DFT results

r2SCAN gives a neutral Sb vacancy (site 1 of 4) in Ga5AlSb6 [Pmm2] (24-atom cell, from the pure elements) (remark: doubtful) a defect formation energy of 3.24 eV.
TM predicts that monoclinic CsLiCd3O4 [Cm, no. 8] has a calculated lowest direct bandgap of 1.064 eV.
PBEsol gives the (11-20) rhombohedral Co2Pd2Ni surface [R3m, no. 160] (7.8 Å slab) a magnetic moment per atom of 0.99 μB per atom.
PET-OMat-S (machine-learned potential) predicts that a neutral Cl-on-Tc antisite defect (Cl_{Tc}) in orthorhombic TcF2Cl2 [Cmmm, no. 65] (30-atom supercell, elemental reference states) (remark: doubtful: it includes the strain energy of another functional's geometry) has a defect formation energy of 5.36 eV.
TM predicts that Ti2NbZn [I4/mmm] has a density of electronic states g(E) within roughly 0.2 eV on either side of the Fermi level of 1.059 states/eV per atom and a mean carrier speed at the Fermi energy of 2.763 10⁵ m/s.
r2SCAN predicts that tetragonal Ti2TaGe [P4/mmm, no. 123] has a unit-cell edge length a of 3.336 Å, a unit-cell edge length c of 5.873 Å, a crystal density of 8.873 g cm⁻³, a mean nearest-neighbour distance of 2.762 Å and a shortest interatomic contact of 2.746 Å.
PBEsol predicts that monoclinic ThPo2Br2 [C2/m, no. 12] has a formation energy of -1.20 eV atom⁻¹.
mBEEF gives monoclinic Pd8AuZn2 [C2/m, no. 12] a density of electronic states g(E) within roughly 0.4 eV on either side of the Fermi level of 0.775 states/eV per atom.
r2SCAN gives a neutral Ru-on-Ti antisite defect (Ru_{Ti}) (site 3 of 3) in tetragonal Ti3Ta2NbRu6 [I4mm, no. 107] (24-atom simulation cell) a mean outward displacement of first-shell atoms from the defect site of 0.075 Å and a maximum host-atom displacement of 0.269 Å.
optB86b-vdW predicts that the neutral Sb vacancy (V_{Sb}) (site 3 of 3) in trigonal GaAl3AsSb3 [P3m1, no. 156] (32-atom simulation cell) (remark: doubtful) has a cell spin magnetic moment of 0.334 μ_B and a largest single-site spin moment (m_max) of 0.020 μ_B.
HSE06+D3(BJ) predicts that P substituting for Te (site 2 of 2) in TeS [P212121] (1 in 16) has a calculated maximum bandgap in the neighbourhood of the Fermi energy of 1.059 eV and a calculated E_LUMO − E_HOMO of 0.000 eV.
vdW-DF-cx gives neutral O at an interstitial site (O_{i}) in rhombohedral In5Al3As4Sb4 [R3m, no. 160] (48-atom supercell, elemental reference states) (remark: doubtful: it includes the strain energy of another functional's geometry) a defect formation energy of -0.79 eV.
HSE06 predicts that Ni replacing Al (Ni_{Al}) in titanium aluminum carbide 312 MAX phase (site fraction 1/8) has a density of electronic states g(E) within roughly 0.4 eV on either side of the Fermi level of 0.280 states/eV per atom.
HSE06 predicts that Mo replacing In (Mo_{In}) (6-fold site) in trigonal Pt2In3 [P-3m1, no. 164] (site fraction 1/18) has a density of electronic states g(E) within roughly 0.4 eV on either side of the Fermi level of 0.249 states/eV per atom, a spin polarization around the Fermi energy of 9.49 %, a cell spin magnetic moment of 3.432 μ_B and a largest single-site spin moment (m_max) of 2.703 μ_B.
r2SCAN+rVV10 gives a 2D form of monoclinic Hf2ZrTiTe8 [C2/m, no. 12] (1L) (remark: doubtful) a work function of 4.91 eV.
PBEsol predicts that Sr2Ag [C2/m] has a density of electronic states g(E) within roughly 0.4 eV on either side of the Fermi level of 0.827 states/eV per atom.
mBEEF gives the (010) surface of Ga6P2As3Sb [Cm] (6.0 Å film) a calculated band gap of 1.01 eV.
HSE06 gives the (110) surface of BaSrTe2 [P4/mmm] (17.0 Å film) a mean nearest-neighbour distance of 3.381 Å, a film thickness t from the outermost nuclear positions of 13.98 Å and a shortest interatomic contact of 3.277 Å.
r2SCAN gives Ag replacing Pb (Ag_{Pb}) in tetragonal PbCdZn2Se4 [I-4, no. 82] (site fraction 1/4) a unit-cell edge length a of 6.071 Å, a unit-cell edge length c of 11.70 Å, a ⟨d_NN⟩ (dopant site, 4-fold coordination) of 2.662 Å and a relative variation of the volume per atom of -2.908 %.
HSE06 predicts that hexagonal Be2Ru [P63/mmc, no. 194] has a density of electronic states g(E) within roughly 0.4 eV on either side of the Fermi level of 0.469 states/eV per atom.
HSE06 gives neutral Cu at an interstitial site (Cu_{i}) in trigonal AuAgF6 [P312, no. 149] (24-atom simulation cell) (remark: doubtful) a calculated maximum bandgap in the neighbourhood of the Fermi energy of 0.782 eV.
HSE06 gives the neutral Sc vacancy (V_{Sc}) (next to 1 Au and 6 Ga) in orthorhombic Sc4AuGa3 [Pmm2, no. 25] (32-atom supercell, elemental reference states) (remark: doubtful: it includes the strain energy of another functional's geometry) a defect formation energy of 2.74 eV.
r2SCAN gives the (110) surface of NbCr [Pm-3m] (10.8 Å film) a mean nearest-neighbour distance of 2.620 Å, a film thickness t from the outermost nuclear positions of 8.689 Å and a shortest interatomic contact of 2.580 Å.
r2SCAN gives the (10-10) hexagonal Zr6GeSb2 surface [P-62m, no. 189] (19.5 Å slab) a surface energy per unit area of 1.57 J/m².
PET-OMAD-S+D3(BJ) (machine-learned potential) predicts that the (010) orthorhombic YAsSe surface [Pnma, no. 62] (5.8 Å slab) has a surface energy per unit area of 1.77 J/m².
mBEEF predicts that Bi2Sb2S3Se3 [Pmc21] has a calculated band gap of 1.26 eV.
PBEsol gives a neutral Co-on-Pu antisite defect (Co_{Pu}) in orthorhombic PuCo2Si2 [Fmmm, no. 69] (30-atom supercell, elemental reference states) a defect formation energy of 3.42 eV.
optPBE-vdW predicts that Se substituting for P in Sc2PAs [R-3m] (1 in 13) (remark: doubtful: it includes the strain energy of another functional's geometry) has a ΔE_sub of -0.83 eV.
r2SCAN+rVV10 gives the neutral Li vacancy (V_{Li}) in rhombohedral LiSr3TaO6 [R-3c, no. 167] (44-atom simulation cell) a cell spin magnetic moment of 1 μ_B and a largest single-site spin moment (m_max) of 0.119 μ_B.
PBEsol predicts that tetragonal FeNi4Zn3 [P4/mmm, no. 123] has a unit-cell edge length a of 2.597 Å and a unit-cell edge length c of 13.40 Å.
SevenNet-0 (machine-learned potential) predicts that monoclinic MgZr3Ir2NiAlGa [Pm, no. 6] has a shear modulus (VRH average) of 19.49 GPa, a Hill-averaged Young's modulus of 55.45 GPa, a maximum phonon frequency at Γ (simulation cell) of 280.5 1/cm, a ΔH_mix relative to MgZr3Ir2NiAl2 (Amm2) and MgZr3Ir2NiGa2 (Amm2) of -0.373 meV atom⁻¹, a ν (Hill average) of 0.423 and a longitudinal sound speed in the polycrystalline material of 4.064 km/s.
HSE06 gives Ag substituting for Mg (site 1 of 2) in MgCdTe2 [R3m] (1 in 8) (remark: doubtful) a cell spin magnetic moment of 0.000 μ_B and a largest single-site spin moment (m_max) of 0.000 μ_B.